HSE06 on r²SCAN geometries predicts that an O atom (bonded to 1 In and 3 Zn; 2.86 Å from the defect) at an O vacancy holding one H (charge +1; as H on metal; the missing O was bonded to 2 In and 2 Zn; nearest metals Zn at 2.0 Å, Zn at 2.0 Å, In at 2.1 Å, Zn at 3.2 Å and Ga at 3.3 Å) in amorphous InGaZnO4 (cooled at 270 K/ps) (remark: such values missed their lab check; a learned potential made the glass; includes a lasting rearrangement of the glass) has a ¹⁷O quadrupole coupling C_Q (eQV_zz/h) of -3.96 MHz.
r²SCAN ΔSCF on r²SCAN+rVV10 geometries predicts that a Si atom (in a molecule with no bond to the surface; bonded to O and 3 C) of intact adsorbed SiMe3(OMe) on (101)-oriented α-cristobalite SiO2 with a single-silanol surface concentration of 4.9 × 10¹⁴ cm⁻² (at a coverage of 0.61/nm²) (remark: its lab check passed, but had no case like this) has a Si 2p3/2 BE (vs. E_vac of the adsorbate-free surface, one-point calibration to experiment) of 106.49 eV, a Si 2p3/2 binding energy shift relative to the substrate peak of -2.15 eV, a Si 2p3/2 initial-state shift vs. the substrate line of -1.87 eV and a Si 2p3/2 core-level shift from the substrate line (final-state part only) of -0.28 eV.